{"compound": "tetragonal magnesium copper silicide MgCu2Si2(114)", "space_group": "#139", "method": "GGA-PBEsol", "electron work function [eV]": 4.57}
{"compound": "monoclinic intermetallic LiTa5Os4(101)", "space_group": "#12", "method": "r²SCAN", "electron work function [eV]": 4.60}
{"compound": "rhombohedral barium zirconium nitride BaZr3N4(0001)", "space_group": "#166", "method": "r²SCAN", "electron work function [eV]": 2.75}
{"compound": "orthorhombic gallium germanide Ga8Ge(031)", "space_group": "#69", "method": "r²SCAN", "electron work function [eV]": 4.18}
{"compound": "tetragonal Ba4Ti2Nb10O17F2(001)", "space_group": "#139", "method": "r²SCAN", "electron work function [eV]": 2.06}
{"compound": "AgBiS2", "space_group": "R-3m", "system": "(0001) surface", "method": "r²SCAN+rVV10", "electron work function [eV]": 6.36}
{"compound": "Ta3Ni4Be2Si2", "space_group": "Immm", "system": "(121) surface, no spin", "method": "r²SCAN", "electron work function [eV]": 4.65}
{"compound": "Ni8Ir18Sn", "space_group": "Immm", "system": "(310) surface, no spin", "method": "r²SCAN", "electron work function [eV]": 4.94}
{"compound": "monoclinic thulium rhodium germanide Tm2RhGe2(20-1)", "space_group": "#12", "method": "r²SCAN", "electron work function [eV]": 3.07}
{"compound": "orthorhombic Nd5B4C4Se2S3(100)", "space_group": "#64", "method": "r²SCAN+rVV10", "electron work function [eV]": 5.26}
{"compound": "orthorhombic hafnium titanium oxide HfTi2O(021)", "space_group": "#65", "method": "r²SCAN", "electron work function [eV]": 3.79}
{"compound": "Sr5Ge2", "space_group": "C2/c", "system": "(311) surface", "method": "r²SCAN", "electron work function [eV]": 2.30}
{"compound": "cubic intermetallic Mg3Co2(310)", "space_group": "#213", "method": "r²SCAN", "electron work function [eV]": 3.68}
{"compound": "MnSi2", "space_group": "I4/mmm", "system": "(110) surface", "method": "GGA-PBEsol", "electron work function [eV]": 4.58}
{"compound": "hexagonal intermetallic PaGa3(10-10)", "space_group": "#194", "method": "r²SCAN", "electron work function [eV]": 4.48}
{"compound": "rhombohedral zirconium nitride Zr5N6(0001)", "space_group": "#166", "method": "r²SCAN", "electron work function [eV]": 5.62}